Calculated properties

With PBE+D3(BJ), we obtain for Ga1 Lu1 O3 in C2/m (remark: doubtful: it includes the strain energy of another functional's geometry) an E_form of -2.7 eV per atom.
With r²SCAN+rVV10, we obtain for a 2D form of S1 Se1 Sn1 in P3m1 (1-layer) (remark: doubtful) an ionization potential (IP) of 6.6 eV.
With DFT (LDA), we obtain for the (010) surface of PtPdGeSi in P21/m (7.2 Å film) a DOS near E_F (about ±0.2 eV) of 0.444 states/eV per atom.
With RPBE, we obtain for the (010) surface plane of As2 Ga1 In2 P1 in Cm (6.2-Å-thick slab) (remark: doubtful: it includes the strain energy of another functional's geometry) a surface energy of 0.4 J m-2.
Calculations on the neutral O_i defect in Fe3 Ni2 in C2/m (30 atoms/cell) with DFT-PBE yield a DOS near E_F (about ±0.4 eV) of 0.936 states/eV per atom, a spin polarization near the Fermi level of -33.37 %, a net spin magnetic moment per cell of 53.19 Bohr magnetons and a maximum site-projected spin moment of 2.668 Bohr magnetons.
Calculations on a 2D form of S3 Se1 W2 in Pm (1-layer) with PBE+D3(BJ) yield an E_form of -0.8 eV per atom.
Calculations on a neutral Mo vacancy in WMoS2Te2 in P3m1 (24-atom cell, from the pure elements) with DFT (LDA) (remark: doubtful: it includes the strain energy of another functional's geometry) yield a ΔE_f of 4.1 eV.
Calculations on B1 In1 N1 Sb1 in P3m1 with DFT (r2SCAN) (remark: doubtful: it includes the strain energy of another functional's geometry) yield an E_form of 0.1 eV per atom.